formula	symmetry	system	functional	remark	result
amorphous Al2O3 with no adsorbates or capping groups	-	etch step COF2(g) → COF (on 1 Al and 1 O) + F (on 1 Al), with the surface's O-Al parted (COF2 breaking its C-F bond), A_cell = 1.11 nm²	rev-vdW-DF2//r2SCAN+rVV10	not checked against measurements; one patch of a glass that a learned potential made	energy of the product state with respect to the non-interacting reactants -1.57 eV
amorphous In-Ga-Zn oxide (In:Ga:Zn = 10:1:1)	-	O atom (bonded to 4 In; 3.64 Å from the defect) at interstitial H (charge -1; as a hydroxyl; nearest metals In at 2.4 Å, In at 2.7 Å, In at 2.8 Å, Ga at 2.9 Å and In at 3.4 Å)	HSE06 on r2SCAN geometries	such values missed their lab check; a learned potential made the glass; the structure isn't a minimum in HSE06; it may ionize in a larger cell; metals trap two of the electrons, and in HSE06 such forms are almost never as stable as charge +1; includes a lasting rearrangement of the glass	nuclear quadrupole coupling constant C_Q of ¹⁷O -3.73 MHz
amorphous oxide with a metal composition of In:Ga:Zn = 2:1:3	-	Zn atom (bonded to 4 O; 3.72 Å from the defect) (the higher in coupling of 2 such) at an O vacancy (charge +2; the missing O was bonded to 2 In and 2 Zn; nearest metals In at 2.3 Å, In at 2.6 Å, Zn at 2.7 Å, Zn at 3.0 Å and Zn at 3.1 Å)	HSE06 on r2SCAN geometries	such values missed their lab check; a learned potential made the glass	⁶⁷Zn quadrupole coupling C_Q (eQV_zz/h) 28.8 MHz
F/H-terminated GaN(10-10) (F on every top Ga, H on every top N) with 6.1 HF nm⁻² adsorbed	-	0.99 nm² slab cell	r2SCAN+rVV10	a rebuilt layer, which a real surface needn't reach; from a provisional projection	mean ICOHP per H–N bond, added H with 1 N neighbours -9.40 eV; mean ICOBI per H–N bond, added H with 1 N neighbors 0.84
intermediate minimum on the potential energy surface for the gas-phase ligand exchange WH(O)2Cl + AlH3 → WH2(O)2 + AlH2Cl	-	spin singlet, W-Cl retained and W-H formed, other reacting bonds absent	r2SCAN-D4//ωB97X-D3(BJ)	not checked against measurements	ΔH_298 with respect to the isolated reactants -160.1 kJ mol⁻¹
amorphous indium-zinc oxide (1:5 In:Zn)	-	In atom (bonded to 6 O; 2.70 Å from the defect) at interstitial H (charge +1; as a hydroxyl; nearest metals Zn at 2.4 Å, Zn at 2.4 Å, Zn at 2.5 Å, In at 2.7 Å and Zn at 2.7 Å)	r2SCAN meta-GGA	not checked against measurements; a learned potential made the glass; without the cell's charged background, about 0.2 eV higher per unit of positive charge; with the core hole its sign may differ	initial-state indium 1s core-electron binding energy minus its mean value in the film without defects 0.39 eV; In 1s binding energy shift in the initial-state approximation, relative to the same atom without the defect 0.38 eV
amorphous oxide with a metal composition of In:Ga:Zn = 1:3:2	-	O atom (of a hydroxyl; neighbours Ga at 1.91 Å (which has 4 O), Ga at 1.94 Å (5 O); H at 0.997 Å; 1.0 Å from the defect) at interstitial H (charge +1; as a hydroxyl; nearest metals Ga at 2.4 Å, Ga at 2.5 Å, Ga at 2.5 Å, Zn at 2.6 Å and In at 3.1 Å)	HSE06 on r2SCAN geometries	such values missed their lab check; a learned potential made the glass; the sign means little, as η is near 1	nuclear quadrupole coupling constant C_Q of ¹⁷O -4.79 MHz; asymmetry parameter η of the electric field gradient tensor 0.90
scission of the Si-O bond of Si(CH2CH2CF3)(CH3)2-OSiH3 by acid hydrolysis with H3O⁺ in aqueous medium, with Si(CH2CH2CF3)(CH3)2-OSiH3 a cluster model of a silylated oxide or low-k film	-	3 added explicit waters, c(etchant) = 1 mol/L, along the associative path	r2SCAN-D4/SMD//B3LYP-D4	this method missed its lab check; the change with temperature is unreliable; probably too high, as the hydronium must stay beside the bond	log10 of the Eyring rate constant per bond (s⁻¹) at 80 °C and 1 M etchant -4.1; log10 of the Eyring rate constant per bond (s⁻¹) at 160 °C and 1 M etchant -2.7
osmium monosilicide	Pm-3m	self-supporting film (orientation (110), thickness 0.83 nm), 4 atomic layers thick, [1-10] transport direction, T = 300 K	PBEsol on rescaled r2SCAN geometries	not checked against measurements	ballistic-limit G/W (chemical potential shift Δμ = -0.2 eV) 6.82 G₀/nm; ballistic-limit G/W (chemical potential shift Δμ = -0.1 eV) 6.82 G₀/nm; ballistic-limit G/W (chemical potential shift Δμ = +0.1 eV) 6.10 G₀/nm; ballistic-limit G/W (chemical potential shift Δμ = +0.2 eV) 5.23 G₀/nm
slab of Ge(111) whose top-layer atoms are each capped with one H	-	etch step (*Ge)GeF3 → *GeF + GeF2(g) (GeF2 leaving; once the site has reacted with 2 HF), A_cell = 1.25 nm²	HSE06-D3(BJ)//r2SCAN+rVV10	its k-points omit Γ, so the gap may be too wide; may include the relief of strain in an etched pit	calculated electronic band gap of the thin slab model at the end of the step, including surface states, with any evolved gas removed 1.93 eV; slab HOMO energy vs. vacuum after reaction, with any gas-phase product removed -5.06 eV; bottom of the slab's unoccupied states relative to vacuum at the end of the step, with any evolved gas removed -3.13 eV
aqueous oxidation of Si(OSiH3)(OH)2-CH3 (low-k organosilicate cluster model) at its Si-C bond by HO2⁻	-	3 extra explicit H2O, [etchant] = 1 M, multistep oxidation pathway	PBE0-D3(BJ)/SMD//B3LYP-D4	this method missed its lab check; the change with temperature is unreliable	log10 of the Eyring rate constant per bond (s⁻¹) at 80 °C and 1 M etchant -4.7
nickel disilicide	Fm-3m	Ca diffusion by exchange with a vacancy, substitutional on the Si site, paired with V_Si	r2SCAN meta-GGA	-	QTAIM (Bader) net atomic charge of Ca at the saddle point 1.26 e; Ca magnetic moment at the saddle point 0 μB; V_rel (saddle point) 5.7 Å^3; nearest calcium-nickel distance at the transition state 2.45 angstrom; nearest calcium-silicon distance at the transition state 2.81 angstrom
a bilayer of MoSSe (Se-Mo-S from the bottom) on MoSSe (S-Mo-Se from the bottom) in AbA BcB stacking	-	at -4% biaxial strain, sites lettered from the bottom, anions in capitals	r2SCAN+rVV10	not checked against measurements	interlayer electron transfer (bottom to top) 0.60 ×10¹² cm⁻²
surface reaction Si3H8_ad → SiH3SiHSiH3_ad + H_ad on Si-terminated Mo3Si(110) in the presence of 7.4 coadsorbed Br per nm²	-	slab cell with a surface area of 1.35 nm²	rev-vdW-DF2	this method missed its lab check on clean surfaces' barriers; the saddle has no imaginary mode on a rigid slab; it binds differently on the clean surface	ΔE_TS relative to the clean surface (gas-phase reference for both) 2.31 eV
Si–O bond cleavage in Si(OH)2F-OSiH3 (SiO2 cluster model) by HF with H3PO4 in aqueous solution	-	explicit solvation by 3 extra waters, 1 molar etchant in preassociated form, associative channel	LC-ωPBE-D3(BJ)/SMD//B3LYP-D4	this method missed its lab check	Gibbs free energy change from the separated reactants to the product complex at 25 °C 19.8 kJ mol⁻¹
unfunctionalized (10-10) face of ZnO in the wurtzite structure	-	surface O atom (bonded to 3 Zn, and to Zr of the adsorbate; 0.3 Å above the adsorbate-free surface's top heavy atom) beside the adsorbed product of the step Zr(NMe2)4 → Zr(NMe2)3* + NMe2*, θ = 0.75 nm⁻²	r2SCAN+rVV10	the product may have lower forms	length of the shortest oxygen–zinc bond 2.06 angstrom; largest bond length d(O–Zn) 2.21 angstrom; distance from surface O to the bonded Zr atom of the adsorbate 2.05 angstrom